Simulation summary

With DFT (r2SCAN), we obtain for tetragonal Ca₃HfRh₄ (P4/mmm) an imaginary part of the interband dielectric function at 3 eV of 6.4 and an imaginary part of the interband dielectric function at 5 eV of 9.8.

With r2SCAN+rVV10, we obtain for rhombohedral Sr₂NiGe (R3m) an imaginary part of the interband dielectric function at 3 eV of 3.9 and an imaginary part of the interband dielectric function at 5 eV of 3.5.

With DFT (r2SCAN), we obtain for tetragonal Nb₂Pd₉Bi (P4/mmm) an imaginary part of the interband dielectric function at 3 eV of 24 and an imaginary part of the interband dielectric function at 5 eV of 7.4.

With DFT (r2SCAN), we obtain for tetragonal Ta₅Ga₂Si (I4/mcm) an imaginary part of the interband dielectric function at 0.5 eV of 51, an imaginary part of the interband dielectric function at 0.75 eV of 32, an imaginary part of the interband dielectric function at 1 eV of 29, an imaginary part of the interband dielectric function at 1.25 eV of 33, an imaginary part of the interband dielectric function at 1.5 eV of 29 and an imaginary part of the interband dielectric function at 2 eV of 19.

With DFT (r2SCAN), we obtain for trigonal ScMg₃Zn₈ (P3m1) an imaginary part of the interband dielectric function at 0.5 eV of 109, an imaginary part of the interband dielectric function at 0.75 eV of 75, an imaginary part of the interband dielectric function at 1 eV of 60, an imaginary part of the interband dielectric function at 1.25 eV of 48, an imaginary part of the interband dielectric function at 1.5 eV of 38 and an imaginary part of the interband dielectric function at 2 eV of 28.

Calculations on orthorhombic LaNiIr (Imma) with DFT (r2SCAN) yield an imaginary part of the interband dielectric function at 3 eV of 19 and an imaginary part of the interband dielectric function at 5 eV of 10.

Calculations on monoclinic SrMg₁₁Al (C2/m) with DFT (r2SCAN) yield an imaginary part of the interband dielectric function at 0.5 eV of 144, an imaginary part of the interband dielectric function at 0.75 eV of 83, an imaginary part of the interband dielectric function at 1 eV of 62, an imaginary part of the interband dielectric function at 1.25 eV of 52, an imaginary part of the interband dielectric function at 1.5 eV of 36 and an imaginary part of the interband dielectric function at 2 eV of 15.

Calculations on tetragonal MgTiPd₆ (P4/mmm) with DFT (r2SCAN) yield an imaginary part of the interband dielectric function at 3 eV of 16 and an imaginary part of the interband dielectric function at 5 eV of 5.4.

With DFT (r2SCAN), we obtain for beta-MoNi₄ an imaginary part of the interband dielectric function at 0.5 eV of 84, an imaginary part of the interband dielectric function at 0.75 eV of 51, an imaginary part of the interband dielectric function at 1 eV of 42, an imaginary part of the interband dielectric function at 1.25 eV of 49, an imaginary part of the interband dielectric function at 1.5 eV of 50 and an imaginary part of the interband dielectric function at 2 eV of 52.

Calculations on orthorhombic Ca₃Zn₂In₂ (Cmmm) with DFT (r2SCAN) yield an imaginary part of the interband dielectric function at 0.5 eV of 58, an imaginary part of the interband dielectric function at 0.75 eV of 29, an imaginary part of the interband dielectric function at 1 eV of 22, an imaginary part of the interband dielectric function at 1.25 eV of 20, an imaginary part of the interband dielectric function at 1.5 eV of 17 and an imaginary part of the interband dielectric function at 2 eV of 9.0.

Calculations on rhombohedral SbAs₂P (R3m) with r2SCAN+rVV10 yield an imaginary part of the interband dielectric function at 3 eV of 35 and an imaginary part of the interband dielectric function at 5 eV of 7.5.

Calculations on tetragonal LaPtAlGe₂ (I4mm) with DFT (r2SCAN) yield an imaginary part of the interband dielectric function at 0.5 eV of 46, an imaginary part of the interband dielectric function at 0.75 eV of 22, an imaginary part of the interband dielectric function at 1 eV of 13, an imaginary part of the interband dielectric function at 1.25 eV of 20, an imaginary part of the interband dielectric function at 1.5 eV of 33 and an imaginary part of the interband dielectric function at 2 eV of 21.

Calculations on orthorhombic CaNi₂In₅ (Immm) with DFT (r2SCAN) yield an imaginary part of the interband dielectric function at 3 eV of 16 and an imaginary part of the interband dielectric function at 5 eV of 6.4.

Calculations on orthorhombic Ba₂TeSe₃ (Immm) with r2SCAN+rVV10 yield an imaginary part of the interband dielectric function at 0.5 eV of 0.01, an imaginary part of the interband dielectric function at 0.75 eV of 0.03, an imaginary part of the interband dielectric function at 1 eV of 0.19, an imaginary part of the interband dielectric function at 1.25 eV of 0.34, an imaginary part of the interband dielectric function at 1.5 eV of 1.3 and an imaginary part of the interband dielectric function at 2 eV of 1.1.

With DFT (r2SCAN), we obtain for orthorhombic LaAu₇Zn₅ (Imm2) an imaginary part of the interband dielectric function at 3 eV of 7.8 and an imaginary part of the interband dielectric function at 5 eV of 5.8.

Calculations on tetragonal Sr₂Au₄ZnGa₃ (P4̄m2) with DFT (r2SCAN) yield an imaginary part of the interband dielectric function at 3 eV of 5.8 and an imaginary part of the interband dielectric function at 5 eV of 6.1.

Calculations on trigonal SrLaPd₂As₂ (P3̄m1) with DFT (r2SCAN) yield an imaginary part of the interband dielectric function at 3 eV of 9.2 and an imaginary part of the interband dielectric function at 5 eV of 6.4.

Calculations on tetragonal Ti₂RhPdCu₂Al₂ (P4̄m2) with DFT (r2SCAN) yield an imaginary part of the interband dielectric function at 3 eV of 13 and an imaginary part of the interband dielectric function at 5 eV of 11.

With DFT (r2SCAN), we obtain for tetragonal LaPd₆Sn (P4/mmm) an imaginary part of the interband dielectric function at 3 eV of 14 and an imaginary part of the interband dielectric function at 5 eV of 8.6.

With DFT (r2SCAN), we obtain for tetragonal Ta₅Ni₄As₄ (I4/m) an imaginary part of the interband dielectric function at 0.5 eV of 56, an imaginary part of the interband dielectric function at 0.75 eV of 48, an imaginary part of the interband dielectric function at 1 eV of 39, an imaginary part of the interband dielectric function at 1.25 eV of 33, an imaginary part of the interband dielectric function at 1.5 eV of 29 and an imaginary part of the interband dielectric function at 2 eV of 22.

With DFT (r2SCAN), we obtain for trigonal Pd₂Pt₄Cu₃ (P3m1) an imaginary part of the interband dielectric function at 0.5 eV of 115, an imaginary part of the interband dielectric function at 0.75 eV of 55, an imaginary part of the interband dielectric function at 1 eV of 33, an imaginary part of the interband dielectric function at 1.25 eV of 25, an imaginary part of the interband dielectric function at 1.5 eV of 22 and an imaginary part of the interband dielectric function at 2 eV of 17.

Calculations on monoclinic Zr₂Mo₃Si₄ (P2₁/c) with DFT (r2SCAN) yield an imaginary part of the interband dielectric function at 0.5 eV of 87, an imaginary part of the interband dielectric function at 0.75 eV of 53, an imaginary part of the interband dielectric function at 1 eV of 40, an imaginary part of the interband dielectric function at 1.25 eV of 30, an imaginary part of the interband dielectric function at 1.5 eV of 27 and an imaginary part of the interband dielectric function at 2 eV of 19.

Calculations on orthorhombic SrPdSn (Pnma) with DFT (r2SCAN) yield an imaginary part of the interband dielectric function at 0.5 eV of 45, an imaginary part of the interband dielectric function at 0.75 eV of 45, an imaginary part of the interband dielectric function at 1 eV of 34, an imaginary part of the interband dielectric function at 1.25 eV of 26, an imaginary part of the interband dielectric function at 1.5 eV of 15 and an imaginary part of the interband dielectric function at 2 eV of 11.

With DFT (r2SCAN), we obtain for monoclinic LaRuZn (P2₁/c) an imaginary part of the interband dielectric function at 0.5 eV of 59, an imaginary part of the interband dielectric function at 0.75 eV of 39, an imaginary part of the interband dielectric function at 1 eV of 37, an imaginary part of the interband dielectric function at 1.25 eV of 32, an imaginary part of the interband dielectric function at 1.5 eV of 32 and an imaginary part of the interband dielectric function at 2 eV of 27.